Relaxed structures from a DFT study of B on C's site next to Be on C's site in C (Fd-3m)

They can include metastable forms and reference structures, such as a clean host or a free molecule. Learned potentials proposed many of the starting structures, and made any amorphous part.

A periodic cell (BBeC254, net moment 1 μB), relaxed in DD-r2SCAN (17.3% exact exchange):
256
Lattice="-7.0916 7.0916 7.0916 7.0916 -7.0916 7.0916 7.0916 7.0916 -7.0916" pbc="T T T"
C 7.091 7.091 -7.092
C 6.205 6.205 -6.206
C 7.091 5.319 -5.319
C 5.319 7.091 -5.319
C 6.205 4.433 -4.433
C 4.434 6.205 -4.435
C 6.204 7.976 -4.431
C 4.43 9.746 -4.43
C 7.09 3.55 -3.542
C 5.318 5.319 -3.546
C 7.091 7.09 -3.545
C 5.319 8.861 -3.543
C 6.205 2.659 -2.659
C 9.752 2.661 -2.655
C 4.432 4.431 -2.66
C 7.978 4.435 -2.657
C 6.204 6.205 -2.659
C 4.434 7.979 -2.659
C 3.546 1.772 -1.773
C 7.091 1.773 -1.772
C 10.635 1.769 -1.771
C 5.318 3.545 -1.773
C 8.864 3.547 -1.771
C 3.545 5.319 -1.772
C 7.091 5.32 -1.772
C 5.318 7.091 -1.772
C 3.553 8.873 -1.772
B 1.028 6.062 -1.029
C 2.658 0.886 -0.887
C 6.205 0.886 -0.886
C 9.749 0.884 -0.885
C 0.884 2.657 -0.885
C 4.434 2.656 -0.887
C 7.977 2.659 -0.886
C 11.518 2.653 -0.885
C 2.668 4.42 -0.884
C 6.204 4.433 -0.887
C 4.431 6.206 -0.886
C 2.672 7.993 -0.89
C 6.205 7.976 -0.884
C 3.545 0 -0.001
C 7.091 0 0
C 10.636 -0.001 0
C 1.772 1.771 0
C 5.319 1.772 -0.001
C 8.861 1.771 0
C 12.409 1.77 0.001
C -0.002 3.541 0.002
C 3.55 3.54 0.003
C 7.091 3.547 -0.001
C 10.629 3.536 0.001
C 5.318 5.319 0
C 3.545 7.092 0.001
C 1.787 8.879 -0.003
C 1.783 5.301 0.055
C 2.657 -0.886 0.885
C 6.205 -0.886 0.886
C 9.75 -0.887 0.886
C 0.884 0.885 0.886
C 4.431 0.886 0.885
C 7.976 0.886 0.885
C 11.523 0.885 0.886
C -0.889 2.654 0.889
C 2.658 2.655 0.889
C 6.204 2.66 0.884
C 9.746 2.655 0.885
C 0.886 4.413 0.907
C 4.434 4.433 0.887
C 7.978 4.435 0.883
C 2.672 6.202 0.902
C 6.205 6.207 0.885
C 4.434 7.979 0.887
C 2.676 9.771 0.892
C 0.886 11.527 0.886
C -0.926 6.095 0.964
C 1.005 8.063 0.972
C 3.544 -1.771 1.77
C 10.638 -1.773 1.772
C 1.77 0 1.771
C 5.317 0.001 1.77
C 8.863 0 1.771
C -0.001 1.769 1.775
C 3.544 1.772 1.771
C 7.09 1.775 1.769
C 10.636 1.771 1.772
C -1.776 3.536 1.779
C 1.771 3.534 1.783
C 5.319 3.548 1.77
C 8.862 3.548 1.769
C -0.013 5.28 1.806
C 3.553 5.32 1.782
C 7.091 5.323 1.768
C -1.779 7.072 1.785
C 1.787 7.089 1.787
C 5.32 7.092 1.773
C 0.003 8.866 1.775
C 3.55 8.867 1.775
C -1.772 10.636 1.771
C 1.775 10.643 1.774
C 2.66 -2.655 2.661
C 0.885 -0.886 2.66
C 4.426 -0.886 2.653
C 7.976 -0.885 2.657
C 2.654 0.885 2.655
C 6.203 0.889 2.655
C 9.75 0.888 2.655
C 0.885 2.65 2.668
C 4.43 2.662 2.654
C 7.977 2.667 2.65
C -0.886 4.405 2.686
C 2.659 4.43 2.663
C 6.206 4.441 2.651
C 9.748 4.432 2.66
C -2.67 6.199 2.673
C 0.883 6.199 2.668
C 4.437 6.206 2.664
C -0.885 7.97 2.662
C 2.676 7.983 2.68
C -2.658 9.748 2.657
C 0.894 9.764 2.673
C 3.544 -3.546 3.546
C 1.772 -1.772 3.547
C 5.31 -1.772 3.536
C 8.862 -1.773 3.543
C 3.537 0.001 3.536
C 7.09 0.002 3.541
C 10.641 0.003 3.54
C 1.771 1.768 3.548
C 5.315 1.779 3.536
C 8.862 1.783 3.534
C -3.547 3.546 3.546
C 3.545 3.546 3.546
C 7.089 3.561 3.531
C 5.321 5.322 3.546
C 0.001 7.088 3.549
C -1.772 8.862 3.545
C -3.546 10.636 3.545
C -0.002 3.53 3.561
C -1.775 5.312 3.555
C 1.773 5.316 3.55
C -3.551 7.089 3.551
C 3.553 7.09 3.555
C 1.775 8.865 3.551
C 4.43 -2.66 4.432
C 7.974 -2.672 4.42
C 2.659 -0.886 4.432
C 6.189 -0.886 4.417
C 9.759 -0.884 4.42
C 0.886 0.883 4.435
C 4.417 0.889 4.414
C 7.978 0.907 4.413
C -0.886 2.651 4.441
C 2.656 2.66 4.432
C 6.206 2.686 4.406
C 9.751 2.663 4.43
C -2.661 4.43 4.437
C 0.885 4.428 4.437
C 4.431 4.437 4.431
C 7.977 4.437 4.429
C -4.436 6.206 4.435
C -0.888 6.202 4.436
C 2.659 6.205 4.436
C 6.206 6.207 4.433
C -2.66 7.976 4.433
C 0.886 7.977 4.435
C 4.435 7.978 4.437
C -4.432 9.749 4.431
C 5.31 -3.556 5.32
C 8.862 -3.549 5.319
C 3.547 -1.772 5.319
C 7.036 -1.79 5.302
C 1.773 -0.001 5.319
C 5.305 0.01 5.293
C 8.874 0.055 5.301
C -0.001 1.768 5.323
C 3.541 1.775 5.314
C 7.079 1.806 5.281
C -1.771 3.546 5.322
C 1.772 3.545 5.321
C 5.317 3.554 5.312
C 8.864 3.55 5.317
C -3.547 5.319 5.32
C 0 5.318 5.321
C 3.545 5.32 5.32
C 7.092 5.321 5.318
C -5.32 7.092 5.32
C -1.773 7.091 5.32
C 1.772 7.091 5.321
C 5.32 7.091 5.321
C 6.165 0.964 6.095
C 6.205 -6.206 6.206
C 2.659 -2.66 6.206
C 6.189 -2.675 6.205
C 0.887 -0.886 6.205
C 4.437 -0.885 6.207
C 2.66 0.886 6.204
C -2.654 2.664 6.206
C 0.887 2.658 6.207
C 4.422 2.673 6.199
C 7.975 2.668 6.199
C -4.432 4.436 6.205
C -0.885 4.432 6.207
C 2.656 4.435 6.206
C 6.204 4.436 6.203
C -6.207 6.206 6.205
C -2.66 6.206 6.206
C 0.885 6.205 6.206
C 4.432 6.205 6.206
C 1.773 -1.772 7.091
C 5.306 -1.799 7.102
C 0 0 7.091
C 3.549 -0.002 7.09
C -1.772 1.773 7.092
C 1.774 1.772 7.091
C 5.313 1.785 7.072
C 0 3.545 7.092
C 7.092 3.549 7.088
C -3.539 3.554 7.09
C 3.541 3.551 7.09
C -5.32 5.32 7.091
C -1.772 5.321 7.091
C 1.771 5.32 7.092
C 5.318 5.319 7.091
Be 6.913 0.117 7.208
C 4.417 -2.677 7.981
C 2.66 -0.887 7.978
C 0.887 0.885 7.977
C 4.438 0.88 7.972
C -0.886 2.659 7.978
C 2.66 2.658 7.977
C 6.207 2.662 7.971
C -2.656 4.437 7.978
C 0.886 4.432 7.978
C 4.432 4.433 7.977
C 3.541 -1.778 8.867
C 1.774 0 8.863
C 0 1.771 8.863
C 3.55 1.77 8.861
C -1.772 3.546 8.863
C 1.773 3.544 8.863
C -0.001 5.318 8.863
C 0.887 -0.885 9.749
C 0.886 2.656 9.747
C -0.889 4.432 9.748
C 2.659 4.431 9.749
C -0.886 0.886 9.751
C 2.66 0.885 9.75
C -2.656 2.662 9.753
C 1.772 -1.771 10.637
C 0 0.001 10.637
C -1.772 1.771 10.638
C 1.773 1.771 10.636
C -0.004 3.539 10.631
C 0.886 0.886 11.524
C -0.889 2.656 11.524
C -0.001 1.771 12.41

A periodic cell (BBeC254, charge -1), relaxed in DD-r2SCAN (17.3% exact exchange):
256
Lattice="-7.0916 7.0916 7.0916 7.0916 -7.0916 7.0916 7.0916 7.0916 -7.0916" pbc="T T T"
C 7.09 7.088 -7.087
C 6.205 6.203 -6.204
C 7.091 5.318 -5.318
C 5.318 7.091 -5.318
C 6.205 4.433 -4.433
C 7.977 6.205 -4.432
C 6.204 7.977 -4.431
C 7.09 3.549 -3.549
C 10.631 3.544 -3.54
C 5.318 5.319 -3.546
C 7.091 7.09 -3.547
C 6.206 2.665 -2.666
C 9.747 2.659 -2.658
C 4.434 4.43 -2.659
C 7.977 4.435 -2.661
C 2.666 6.197 -2.651
C 6.204 6.205 -2.659
C 4.431 7.978 -2.659
C 2.658 9.751 -2.659
C 3.544 1.773 -1.773
C 7.088 1.785 -1.784
C 10.636 1.772 -1.772
C 1.77 3.537 -1.763
C 5.318 3.548 -1.774
C 8.861 3.549 -1.773
C 3.55 5.316 -1.767
C 7.09 5.32 -1.773
C 5.318 7.092 -1.772
C 3.545 8.865 -1.772
C 1.772 10.638 -1.772
C 2.655 0.887 -0.886
C 6.206 0.907 -0.906
C 13.297 0.88 -0.88
C 0.885 2.652 -0.879
C 4.43 2.663 -0.887
C 7.976 2.666 -0.893
C 11.521 2.658 -0.882
C 2.658 4.43 -0.883
C 6.204 4.434 -0.886
C 9.743 4.434 -0.88
C 4.434 6.205 -0.883
C 7.976 6.206 -0.885
C 2.658 7.978 -0.886
C 0.885 9.753 -0.883
C 0.886 13.295 -0.885
C 3.539 0.005 -0.001
C 7.077 0.028 -0.021
C 1.769 1.772 0.004
C 5.313 1.781 -0.004
C 8.861 1.782 -0.008
C 12.41 1.771 0.003
C -0.002 3.544 0.003
C 3.543 3.548 0.001
C 7.09 3.548 -0.001
C 10.635 3.546 0.003
C 1.771 5.319 0.001
C 5.319 5.32 0.002
C 8.86 5.318 0.004
C -0.001 7.091 0.001
C 3.546 7.092 0.001
C 1.772 8.865 0.001
C 0 10.638 0.002
C 6.155 -0.779 0.838
C 2.658 -0.886 0.887
C 0.885 0.884 0.89
C 4.411 0.907 0.889
C 7.977 0.9 0.868
C 11.526 0.886 0.885
C -0.888 2.659 0.889
C 2.652 2.665 0.889
C 6.202 2.662 0.885
C 9.75 2.662 0.885
C 0.884 4.433 0.888
C 4.431 4.434 0.887
C 7.975 4.433 0.888
C -0.887 6.203 0.888
C 2.658 6.205 0.887
C 6.205 6.206 0.887
C 0.886 7.978 0.887
C 4.432 7.979 0.888
C -0.886 9.75 0.887
C 2.659 9.751 0.888
C 0.886 11.524 0.887
C 8.876 0.013 1.72
C 3.546 -1.77 1.776
C 1.771 0 1.774
C 5.296 0.028 1.76
C -0.002 1.772 1.775
C 3.533 1.785 1.771
C 7.089 1.774 1.772
C 10.641 1.778 1.771
C -1.773 3.547 1.775
C 1.768 3.549 1.773
C 5.316 3.548 1.773
C 8.863 3.546 1.774
C -0.001 5.318 1.774
C 3.544 5.32 1.773
C 7.09 5.319 1.773
C -1.77 7.088 1.773
C 1.771 7.09 1.774
C 5.318 7.092 1.774
C 0 8.864 1.773
C 3.54 8.86 1.776
C -1.771 10.636 1.773
C 1.773 10.638 1.774
C 2.658 -2.659 2.661
C 4.431 -0.886 2.661
C 11.523 -0.889 2.658
C 2.656 0.888 2.66
C 6.185 0.9 2.66
C 9.758 0.894 2.652
C -2.658 2.662 2.66
C 0.884 2.66 2.66
C 4.425 2.666 2.659
C 7.975 2.659 2.658
C -0.887 4.432 2.661
C 2.657 4.435 2.66
C 6.205 4.433 2.658
C 9.75 4.432 2.66
C -2.66 6.204 2.66
C 0.885 6.205 2.66
C 4.432 6.206 2.659
C 7.977 6.205 2.66
C -0.885 7.976 2.66
C 2.656 7.975 2.659
C -2.653 9.744 2.659
C 4.421 9.741 2.663
C 0.886 9.752 2.659
C 6.155 -2.709 2.768
B 8.097 -0.767 2.78
C 1.771 -1.772 3.546
C 3.544 -0.001 3.546
C 10.636 -0.003 3.544
C -1.774 1.773 3.547
C 1.771 1.772 3.545
C 5.309 1.782 3.544
C 8.861 1.772 3.544
C -3.546 3.546 3.547
C -0.001 3.546 3.547
C 3.544 3.549 3.544
C 7.091 3.546 3.546
C -1.773 5.319 3.547
C 1.772 5.319 3.546
C 5.321 5.318 3.543
C 8.862 5.319 3.545
C 0 7.091 3.546
C 3.544 7.09 3.546
C -1.771 8.863 3.544
C 1.771 8.864 3.546
C -3.538 10.628 3.544
C 7.077 -3.567 3.575
C 5.296 -1.787 3.575
C 8.876 -1.827 3.559
C 7.037 0.013 3.559
C 5.316 8.859 3.552
C 7.977 -2.679 4.447
C 2.656 -0.887 4.435
C 6.185 -0.886 4.447
C 0.885 0.884 4.43
C 4.428 0.887 4.434
C 7.97 0.894 4.441
C -0.887 2.659 4.434
C 2.659 2.659 4.43
C 6.202 2.662 4.432
C -2.66 4.433 4.434
C 0.886 4.432 4.433
C 4.437 4.434 4.426
C 7.977 4.432 4.432
C -0.887 6.206 4.433
C 2.66 6.205 4.43
C 6.207 6.205 4.431
C -2.661 7.978 4.43
C 0.885 7.98 4.43
C 4.431 7.975 4.433
C -4.433 9.748 4.434
C 6.206 -4.452 4.454
C 4.411 -2.657 4.454
C 7.088 -5.331 5.331
C 5.313 -3.55 5.328
C 3.533 -1.775 5.331
C 7.089 -1.775 5.321
C 1.771 -0.001 5.319
C 5.309 -0.002 5.329
C 8.861 -0.003 5.319
C 0.002 1.768 5.315
C 3.545 1.772 5.319
C 7.088 1.778 5.324
C -1.77 3.549 5.323
C 1.777 3.544 5.314
C 5.32 3.546 5.317
C -3.552 5.321 5.315
C 0.002 5.321 5.321
C 3.557 5.316 5.307
C 7.092 5.318 5.319
C -1.775 7.097 5.314
C 1.771 7.091 5.318
C 5.321 7.089 5.318
C 6.202 -2.661 6.209
C 4.425 -0.887 6.213
C 7.975 -0.889 6.206
C -0.887 0.887 6.206
C 2.659 0.883 6.206
C 6.202 0.886 6.209
C 0.888 2.649 6.196
C -2.658 2.662 6.209
C 4.435 2.658 6.204
C -4.432 4.433 6.206
C -0.881 4.438 6.21
C 2.679 4.434 6.186
C 6.206 4.432 6.205
C -2.67 6.208 6.196
C 0.886 6.206 6.206
C 4.438 6.204 6.199
C 2.659 7.979 6.203
C 5.316 -1.774 7.095
C -0.001 0.001 7.093
C 3.544 -0.003 7.096
C -1.77 1.777 7.096
C 1.777 1.767 7.091
C 5.32 1.771 7.093
C -3.543 3.549 7.096
C 0.021 3.54 7.086
C 3.553 3.541 7.088
C -5.319 5.319 7.093
C -1.78 5.34 7.086
C 1.8 5.305 7.071
C 5.32 5.318 7.091
C 3.554 7.089 7.083
C 0.993 4.383 7.929
C 4.431 -2.66 7.98
C 2.657 -0.887 7.981
C 0.886 0.886 7.979
C 4.437 0.88 7.98
C 2.679 2.639 7.981
C -0.881 2.664 7.985
C -2.656 4.438 7.985
C 4.435 4.43 7.977
C 2.672 6.205 7.959
Be -0.166 5.153 8.7
C 3.544 -1.774 8.866
C 1.772 -0.001 8.866
C 0.002 1.774 8.868
C 3.557 1.761 8.863
C -1.78 3.54 8.887
C 1.8 3.524 8.851
C 3.546 5.317 8.863
C -0.887 0.886 9.753
C 2.66 0.884 9.751
C 0.886 2.659 9.752
C 2.672 4.413 9.752
C 0 -0.001 10.638
C 3.544 -0.001 10.637
C 1.771 1.772 10.638
C 2.656 -0.887 11.522
C 0.885 0.884 11.526
C 1.771 -0.001 12.41

A periodic cell (BBeC254, charge -2, net moment 1 μB), relaxed in DD-r2SCAN (17.3% exact exchange):
256
Lattice="-7.0916 7.0916 7.0916 7.0916 -7.0916 7.0916 7.0916 7.0916 -7.0916" pbc="T T T"
C 7.09 7.088 -7.088
C 6.204 6.204 -6.204
C 7.091 5.319 -5.318
C 5.317 7.091 -5.318
C 6.204 4.433 -4.433
C 7.977 6.204 -4.432
C 6.204 7.978 -4.432
C 7.09 3.549 -3.549
C 10.631 3.543 -3.542
C 5.317 5.319 -3.546
C 7.091 7.09 -3.547
C 2.658 2.658 -2.659
C 6.206 2.664 -2.665
C 9.747 2.659 -2.659
C 4.434 4.431 -2.658
C 7.977 4.434 -2.661
C 6.204 6.205 -2.659
C 4.431 7.977 -2.659
C 2.67 6.192 -2.647
C 3.544 1.773 -1.774
C 7.088 1.783 -1.783
C 10.635 1.772 -1.772
C 1.768 3.539 -1.765
C 5.318 3.548 -1.774
C 8.861 3.548 -1.773
C 3.555 5.32 -1.762
C 7.09 5.32 -1.773
C 5.319 7.092 -1.771
C 3.545 8.865 -1.772
C 1.772 10.639 -1.771
C 2.656 0.887 -0.886
C 6.208 0.903 -0.902
C 9.75 0.887 -0.888
C 13.297 0.881 -0.881
C 0.885 2.654 -0.88
C 4.43 2.662 -0.887
C 7.977 2.665 -0.892
C 11.522 2.658 -0.883
C 2.659 4.431 -0.883
C 6.205 4.433 -0.885
C 9.744 4.434 -0.881
C 4.437 6.204 -0.88
C 7.976 6.205 -0.885
C 2.658 7.977 -0.886
C 0.884 9.757 -0.88
C 0.886 13.296 -0.885
C 3.54 0.004 -0.002
C 7.074 0.018 -0.014
C 1.769 1.772 0.003
C 5.314 1.779 -0.003
C 8.86 1.78 -0.006
C 12.41 1.771 0.003
C -0.002 3.545 0.002
C 3.543 3.548 0.001
C 7.09 3.547 0
C 10.635 3.547 0.003
C 1.771 5.319 0
C 5.321 5.32 0.004
C 8.86 5.318 0.004
C -0.001 7.091 0
C 3.546 7.092 0.002
C 1.772 8.866 0.002
C 0 10.64 0.004
C 6.146 -0.808 0.829
C 2.659 -0.886 0.887
C 0.885 0.885 0.889
C 4.415 0.903 0.891
C 7.98 0.894 0.874
C 11.525 0.887 0.886
C -0.887 2.66 0.888
C 2.652 2.664 0.889
C 6.204 2.66 0.887
C 9.751 2.662 0.886
C 0.884 4.433 0.887
C 4.432 4.433 0.888
C 7.976 4.433 0.888
C -0.886 6.204 0.887
C 2.658 6.205 0.887
C 6.205 6.206 0.888
C 0.885 7.978 0.887
C 4.431 7.978 0.888
C -0.887 9.751 0.888
C 2.659 9.751 0.888
C 0.886 11.525 0.888
C 8.889 0.026 1.74
C 3.548 -1.772 1.775
C 10.634 -1.773 1.773
C 1.772 -0.001 1.774
C 5.303 0.018 1.757
C -0.001 1.773 1.774
C 3.535 1.783 1.771
C 7.09 1.771 1.773
C 10.646 1.783 1.775
C -1.771 3.549 1.775
C 1.768 3.549 1.773
C 5.317 3.547 1.773
C 8.863 3.546 1.774
C -0.001 5.319 1.774
C 3.544 5.32 1.773
C 7.091 5.319 1.774
C -1.771 7.088 1.773
C 1.77 7.09 1.774
C 5.318 7.092 1.774
C 0 8.864 1.773
C 3.538 8.857 1.777
C -1.773 10.637 1.773
C 1.773 10.638 1.774
C 9.762 0.899 2.647
C 2.659 -2.659 2.66
C 6.146 -2.717 2.738
C 4.434 -0.887 2.659
C 11.522 -0.887 2.659
B 8.063 -0.8 2.746
C 2.657 0.888 2.659
C 6.191 0.894 2.663
C -2.655 2.665 2.659
C 0.884 2.66 2.66
C 4.425 2.665 2.66
C 7.976 2.658 2.659
C -0.886 4.434 2.66
C 2.656 4.434 2.66
C 6.205 4.433 2.659
C 9.749 4.432 2.66
C -2.66 6.204 2.66
C 0.885 6.204 2.66
C 4.432 6.205 2.659
C 7.976 6.205 2.659
C -0.885 7.976 2.66
C 2.654 7.974 2.659
C -2.655 9.745 2.66
C 4.418 9.738 2.658
C 0.886 9.752 2.659
C 1.772 -1.773 3.546
C 3.545 -0.002 3.545
C 10.636 -0.001 3.545
C -1.773 1.774 3.547
C 1.772 1.772 3.545
C 5.311 1.78 3.543
C 8.862 1.773 3.545
C -3.545 3.547 3.547
C -0.001 3.546 3.547
C 3.544 3.548 3.544
C 7.091 3.546 3.546
C -1.773 5.319 3.547
C 1.771 5.319 3.546
C 5.321 5.318 3.543
C 8.861 5.319 3.544
C -0.001 7.091 3.546
C 3.543 7.09 3.546
C -1.771 8.864 3.544
C 1.77 8.863 3.546
C -3.54 10.631 3.543
C 7.074 -3.56 3.565
C 5.303 -1.789 3.565
C 8.889 -1.807 3.572
C 7.057 0.026 3.572
C 5.315 8.86 3.55
C 6.208 -4.449 4.449
C 4.415 -2.656 4.449
C 7.98 -2.672 4.441
C 2.657 -0.887 4.434
C 6.191 -0.883 4.441
C 0.884 0.882 4.429
C 4.429 0.887 4.433
C 7.964 0.899 4.445
C -0.887 2.659 4.433
C 2.658 2.659 4.43
C 6.203 2.662 4.434
C 9.749 2.659 4.432
C -2.661 4.433 4.433
C 0.886 4.433 4.433
C 4.436 4.434 4.427
C 7.977 4.432 4.432
C -0.887 6.206 4.433
C 2.659 6.205 4.431
C 6.206 6.205 4.431
C -2.661 7.978 4.43
C 0.885 7.979 4.431
C 4.431 7.975 4.433
C 7.088 -5.329 5.329
C 5.314 -3.549 5.325
C 3.535 -1.776 5.329
C 7.09 -1.773 5.317
C 1.772 -0.002 5.318
C 5.311 -0.003 5.326
C 8.862 -0.001 5.319
C 0.002 1.766 5.312
C 3.545 1.772 5.318
C 7.092 1.783 5.329
C -1.77 3.55 5.323
C 1.775 3.543 5.314
C 5.32 3.547 5.318
C -3.554 5.322 5.312
C 0 5.32 5.322
C 3.555 5.316 5.309
C 7.091 5.318 5.319
C -1.776 7.095 5.314
C 1.77 7.09 5.32
C 5.32 7.089 5.318
C 6.204 -2.66 6.206
C 4.425 -0.886 6.211
C 7.976 -0.887 6.205
C -0.887 0.887 6.205
C 2.658 0.884 6.205
C 6.203 0.887 6.208
C 0.884 2.646 6.193
C -2.658 2.662 6.208
C 4.434 2.658 6.205
C -4.433 4.433 6.205
C -0.883 4.437 6.211
C 2.675 4.436 6.189
C 6.205 4.433 6.206
C -2.674 6.203 6.193
C 0.885 6.204 6.209
C 4.437 6.205 6.2
C 5.317 -1.774 7.093
C -0.001 0.001 7.093
C 3.544 -0.003 7.095
C -1.77 1.777 7.096
C 1.775 1.768 7.09
C 5.32 1.771 7.093
C -3.543 3.55 7.096
C 0.022 3.538 7.085
C 3.55 3.543 7.089
C -5.319 5.319 7.093
C -1.782 5.342 7.085
C 1.79 5.302 7.078
C 5.319 5.318 7.092
C 3.552 7.088 7.086
C 0.964 4.374 7.921
C 4.432 -2.659 7.979
C 2.656 -0.887 7.981
C 0.886 0.887 7.979
C 4.436 0.881 7.98
C 2.675 2.643 7.982
C -0.883 2.665 7.983
C -2.655 4.437 7.983
C 4.432 4.432 7.978
C 2.666 6.209 7.966
C 1.79 3.531 8.849
Be -0.059 5.261 8.807
C 3.544 -1.773 8.866
C 1.771 0 8.865
C 0 1.776 8.866
C 3.555 1.763 8.862
C -1.782 3.538 8.888
C -0.887 0.887 9.752
C 2.659 0.885 9.751
C 0.885 2.662 9.751
C 2.666 4.42 9.755
C -0.001 0 10.637
C 3.543 0 10.636
C 1.77 1.774 10.636
C 2.654 -0.888 11.52
C 0.885 0.885 11.526
C 1.77 0 12.41
